Task: estimate the r2SCAN result for ZrNiZn₁₁ (space group C2/m).
Answer: dip position in the reflection spectrum 480 nm and reflectance at the dip minimum 51 %

Q: What does r2SCAN give for Sc₂CoGe₂ (space group C2/m)?
A: The plasma frequency is 1.83 eV, the √⟨v_F²⟩ is 1.90 ×10⁵ m/s, the resistivity–mean free path product (ρλ) is 31.0 ×10⁻¹⁶ Ω m², the smallest intraband plasma frequency is 1.35 eV, the largest principal value of ωp is 2.12 eV and the ρ0λ along the best axis is 22.0 ×10⁻¹⁶ Ω m².

Q: What does r2SCAN give for RbScAs₂O₇ (space group P2₁/c)?
A: The density is 3.69 g/cm³.

Task: estimate the r2SCAN+U result for orthorhombic lutetium manganite.
Answer: depth of the other spin channel's band edge below the valence band maximum 1.75 eV and opposite-spin CBM relative to the overall CBM 1.94 eV